CuPd2Ca2 in Fdd2, #43 was studied in SevenNet-0 (machine-learned potential), where its arithmetic mean of the Voigt and Reuss shear moduli equals 17.04 GPa, its isotropic Young's modulus in the Voigt–Reuss–Hill (VRH) scheme equals 46.33 GPa, its polycrystalline Poisson's ratio ν (Hill average) equals 0.359, its longitudinal sound speed in the polycrystalline material equals 3.739 km s⁻¹, its speed of sound (shear waves, polycrystal) equals 1.751 km s⁻¹ and its Debye temperature Θ_D from the average sound velocity equals 211.7 K.

Within EAM (force field), AlCu2Co3Ni6 in Immm, #71 is found to have an arithmetic mean of the Voigt and Reuss shear moduli of 63.36 GPa, an isotropic Young's modulus in the Voigt–Reuss–Hill (VRH) scheme of 166.8 GPa, a highest Gamma-point phonon wavenumber of the calculated cell of 332.8 cm^-1, a mixing energy relative to Ni6Cu5Al and Ni6Co5Al in the Immm structure of 6.997 meV/atom, a polycrystalline Poisson's ratio ν (Hill average) of 0.316 and a longitudinal sound speed in the polycrystalline material of 5.346 km s⁻¹.

LaY2Sc2 in P4/mbm was studied in PET-OMat-S (machine-learned potential), where its arithmetic mean of the Voigt and Reuss shear moduli equals 21.84 GPa, its isotropic Young's modulus in the Voigt–Reuss–Hill (VRH) scheme equals 55.08 GPa, its c11 equals 62.88 GPa, its c12 equals 26.45 GPa, its c13 equals 27.29 GPa and its c33 equals 57.91 GPa.

InNiRbCl6 in P312, #149 was studied in MACE-MPA-0 (machine-learned potential), where its arithmetic mean of the Voigt and Reuss shear moduli equals 8.35 GPa, its isotropic Young's modulus in the Voigt–Reuss–Hill (VRH) scheme equals 21.40 GPa, its c11 equals 41.63 GPa, its c12 equals 16.59 GPa, its c13 equals 8.60 GPa and its c33 equals 16.15 GPa.

RhCu3Co4Hf8 in I4/mmm, #139 was studied in PET-OMat-S (machine-learned potential), where its arithmetic mean of the Voigt and Reuss shear moduli equals 36.16 GPa, its isotropic Young's modulus in the Voigt–Reuss–Hill (VRH) scheme equals 99.98 GPa, its highest Gamma-point phonon wavenumber of the calculated cell equals 175.3 cm^-1, its mixing energy relative to Hf2CoRh and Hf2CoCu in the P4/mmm structure equals 0.972 meV/atom, its polycrystalline Poisson's ratio ν (Hill average) equals 0.382 and its longitudinal sound speed in the polycrystalline material equals 3.911 km s⁻¹.

Within SevenNet-l3i5 (machine-learned potential), PbTl2HgBr4 in C2/m, #12 (remark: doubtful: it relaxed to a cell whose proportions differ from the given one's by over 8%) is found to have an arithmetic mean of the Voigt and Reuss shear moduli of 2.68 GPa, an isotropic Young's modulus in the Voigt–Reuss–Hill (VRH) scheme of 6.81 GPa, a polycrystalline Poisson's ratio ν (Hill average) of 0.269, a longitudinal sound speed in the polycrystalline material of 1.183 km s⁻¹, a speed of sound (shear waves, polycrystal) of 0.665 km s⁻¹ and a Debye temperature Θ_D from the average sound velocity of 65.05 K.

Within PET-OMat-S (machine-learned potential), Nb2VW in Fm-3m is found to have an arithmetic mean of the Voigt and Reuss shear moduli of 23.54 GPa, an isotropic Young's modulus in the Voigt–Reuss–Hill (VRH) scheme of 67.83 GPa, a c11 of 265.1 GPa, a c12 of 155.0 GPa, a c44 of 12.21 GPa and a polycrystalline Poisson's ratio ν (Hill average) of 0.441.

NiLa2 in C2/m, #12 was studied in PET-OMat-S (machine-learned potential), where its arithmetic mean of the Voigt and Reuss shear moduli equals 10.39 GPa, its isotropic Young's modulus in the Voigt–Reuss–Hill (VRH) scheme equals 27.82 GPa, its polycrystalline Poisson's ratio ν (Hill average) equals 0.339, its longitudinal sound speed in the polycrystalline material equals 2.516 km s⁻¹, its speed of sound (shear waves, polycrystal) equals 1.243 km s⁻¹ and its Debye temperature Θ_D from the average sound velocity equals 137.3 K.

Within PET-OMat-S+D3(BJ) (machine-learned potential), AlCsH2 in Cmcm, #63 is found to have an arithmetic mean of the Voigt and Reuss shear moduli of 8.18 GPa, an isotropic Young's modulus in the Voigt–Reuss–Hill (VRH) scheme of 21.16 GPa, a polycrystalline Poisson's ratio ν (Hill average) of 0.294, a longitudinal sound speed in the polycrystalline material of 3.105 km s⁻¹, a speed of sound (shear waves, polycrystal) of 1.677 km s⁻¹ and a Debye temperature Θ_D from the average sound velocity of 195.6 K.

Hf3Rh2CuGaAl2 in Amm2 was studied in PET-OMAD-S (machine-learned potential), where its arithmetic mean of the Voigt and Reuss shear moduli equals 57.70 GPa, its isotropic Young's modulus in the Voigt–Reuss–Hill (VRH) scheme equals 152.5 GPa, its polycrystalline Poisson's ratio ν (Hill average) equals 0.321, its longitudinal sound speed in the polycrystalline material equals 4.558 km s⁻¹, its speed of sound (shear waves, polycrystal) equals 2.338 km s⁻¹ and its Debye temperature Θ_D from the average sound velocity equals 308.0 K.

Within PET-MAD-S 1.6 (machine-learned potential), Bi2Ca2Sr2S in I4/mmm, #139 is found to have an arithmetic mean of the Voigt and Reuss shear moduli of 26.63 GPa, an isotropic Young's modulus in the Voigt–Reuss–Hill (VRH) scheme of 63.66 GPa, a c11 of 87.65 GPa, a c12 of 6.43 GPa, a c13 of 10.48 GPa and a c33 of 83.47 GPa.

Within PET-OMAD-S (machine-learned potential), Zn3Hg2Se3STe in Pm, #6 is found to have an arithmetic mean of the Voigt and Reuss shear moduli of 19.53 GPa, an isotropic Young's modulus in the Voigt–Reuss–Hill (VRH) scheme of 52.40 GPa, a highest Gamma-point phonon wavenumber of the calculated cell of 304.6 cm^-1, a mixing energy relative to Hg2Zn3Se4Te and Hg2Zn3S4Te in the R3m structure of 1.993 meV/atom, a polycrystalline Poisson's ratio ν (Hill average) of 0.342 and a longitudinal sound speed in the polycrystalline material of 3.526 km s⁻¹.